DFT results

Formula	Method	d_min(W–Si), adsorbate W to surface Si [Å]	Minimum W(ads)-W(surf) bond distance [Å]	Length of the W–C bond in the adsorbed state [Å]	Longest intra-adsorbate C-H bond length [Å]
W(CH₃) adsorbed on Si-terminated t-WSi₂(112)	rev-vdW-DF2	2.49	3.23	2.12	1.11